According to PW91, the trigonal InGaAlSb3 (11-20) surface (space group P3m1) (t_film = 8.9 Å) (remark: doubtful: it includes the strain energy of another functional's geometry) has a γ_surf of 0.4 J m-2. At the MS2 level, the monoclinic In3Al2GaP3As3 (010) surface (space group Cm) (t_film = 6.1 Å) (remark: doubtful: it includes the strain energy of another functional's geometry) shows a γ_surf of 0.8 J m-2. At the MACE-MPA-0 (machine-learned potential) level, the B20 nickel monosilicide (001) surface (t_film = 9.0 Å) shows a γ_surf of 1.2 J m-2. According to LDA, the tetragonal TiNiSi (100) surface (space group P4/nmm) (t_film = 9.0 Å) (remark: doubtful: it includes the strain energy of another functional's geometry) has a γ_surf of 2.9 J m-2. According to GGA-PBE, the cubic zirconium dodecaboride (001) surface (space group Fm-3m) (t_film = 3.7 Å) (remark: doubtful: it includes the strain energy of another functional's geometry) has a γ_surf of 3.7 J m-2. At the GGA-PBE level, the orthorhombic CdMnS2 (100) surface (space group Pmn2_1) (t_film = 4.1 Å) shows a γ_surf of 0.3 J m-2. According to GGA-PBE, the (11-20) surface of MgZnO2 (space group P3m1) (8.2 Å film) has a γ_surf of 1.1 J m-2. At the optB88-vdW level, the trigonal palladium ditelluride (10-10) surface (space group P-3m1) (t_film = 7.0 Å) (remark: doubtful: it includes the strain energy of another functional's geometry) shows a γ_surf of 0.5 J m-2. In experiments on Al (Fm-3m), the mean surface energy is 1.1 J/m² (300 K, approximate). At the LDA level, the hcp aluminium (11-20) surface (t_film = 8.5 Å) shows a γ_surf of 1.1 J m-2. According to LDA, the C49-titanium disilicide (001) surface (t_film = 7.2 Å) (remark: doubtful: it includes the strain energy of another functional's geometry) has a γ_surf of 2.0 J m-2. At the SevenNet-0 (machine-learned potential) level, the B20 iron monosilicide (001) surface (t_film = 4.4 Å) shows a γ_surf of 1.9 J m-2. According to PET-MAD-S 1.6 (machine-learned potential), the tetragonal ordered Hf0.5Zr0.5N (110) surface (space group P4/mmm) (t_film = 6.8 Å) has a γ_surf of 1.4 J m-2.